DFT results

compound & space group & system & method & remark & result \\
\hline
L12 Ni$_3$Fe & - & iron-site gold, 1 out of 8 & DFT-PBEsol & - & D(E) averaged from about 0.4 eV below to about 0.4 eV above E$_F$ 0.864 states/eV per atom; near-E$_F$ spin polarization -55.09 %; total spin moment per cell 34.33 μ_B; largest atomic spin magnetic moment 2.902 μ_B \\
YPt9Ga2 & P4/mmm & neutral Pt vacancy (site 4 of 4), 24-atom cell & DFT-HSE06 & - & D(E) averaged from about 0.4 eV below to about 0.4 eV above E$_F$ 0.458 states/eV per atom \\
Ag$_4$GaSn & C2/m & neutral vacancy on the gallium sublattice, supercell of 24 atoms & DFT-PBEsol & - & D(E) averaged from about 0.4 eV below to about 0.4 eV above E$_F$ 0.302 states/eV per atom \\
Ti$_6$Ni$_7$Al$_{16}$ & Fm-3m & neutral vacancy on the titanium sublattice, supercell of 29 atoms & BEEF-vdW & - & D(E) averaged from about 0.4 eV below to about 0.4 eV above E$_F$ 0.503 states/eV per atom \\
Ag$_5$Al$_6$ & C2/m & - & HISS+SOC & - & D(E) averaged from about 0.4 eV below to about 0.4 eV above E$_F$ 0.238 states/eV per atom \\
Hf$_2$ZrCN$_2$ & C2/m & - & DFT-PBEsol & - & D(E) averaged from about 0.4 eV below to about 0.4 eV above E$_F$ 0.255 states/eV per atom \\
Zr$_4$AlAs & P4/mcc & - & DFT-PBEsol & - & D(E) averaged from about 0.4 eV below to about 0.4 eV above E$_F$ 0.658 states/eV per atom \\
SrLaSi$_4$ & I-4m2 & strontium-site tantalum, 1 out of 9 & DFT-PBEsol & - & D(E) averaged from about 0.4 eV below to about 0.4 eV above E$_F$ 0.385 states/eV per atom \\
Ta4CuTe4Se4 & I-4m2 & neutral B interstitial, 26-atom cell & optB88-vdW & - & D(E) averaged from about 0.4 eV below to about 0.4 eV above E$_F$ 0.400 states/eV per atom \\
Au$_2$CuSn$_3$ & Cmcm & - & DFT-r2SCAN & - & D(E) averaged from about 0.4 eV below to about 0.4 eV above E$_F$ 0.365 states/eV per atom \\
ZrRh$_2$Cu & Fm-3m & neutral vacancy on the copper sublattice, supercell of 32 atoms & optB86b-vdW & - & D(E) averaged from about 0.4 eV below to about 0.4 eV above E$_F$ 0.676 states/eV per atom \\
Hf$_2$TaSe$_4$Te$_2$ & P3m1 & neutral vacancy on the selenium sublattice (site 2 of 4), supercell of 36 atoms & r2SCAN+D3(BJ) & - & D(E) averaged from about 0.4 eV below to about 0.4 eV above E$_F$ 0.407 states/eV per atom \\
MnFeSi$_4$ & P4/mmm & - & rev-vdW-DF2 & - & D(E) averaged from about 0.4 eV below to about 0.4 eV above E$_F$ 0.543 states/eV per atom; near-E$_F$ spin polarization -5.70 %; largest atomic spin magnetic moment 0.291 μ_B \\
Pd$_{12}$Zn$_3$Bi & P4/mmm & - & DFT-r2SCAN & - & D(E) averaged from about 0.4 eV below to about 0.4 eV above E$_F$ 0.728 states/eV per atom \\
Ti$_6$Pt$_7$Al$_{16}$ & Fm-3m & aluminum-site indium (13-fold site), 1 out of 16 & r2SCAN+SOC & - & D(E) averaged from about 0.4 eV below to about 0.4 eV above E$_F$ 0.290 states/eV per atom \\
B8 AlAs & - & - & DFT-PBEsol & doubtful & D(E) averaged from about 0.4 eV below to about 0.4 eV above E$_F$ 0.222 states/eV per atom \\